crystal & case & functional & remark & reaction energy (from the separated reactants to the adsorbed products) [eV] \\
\hline
amorphous TiO2 surface with an OH density of 4.1 nm⁻² & reaction HfCl4 → HfCl4* (between the inhibitors) at a full inhibitor layer of 3-hexyne (bound by hexyne + H* → C6H11*; 2.7 per nm²), simulation cell cross-section 1.46 nm² & r2SCAN+rVV10 & not checked against measurements; one patch of a glass that a learned potential made & -1.87 \\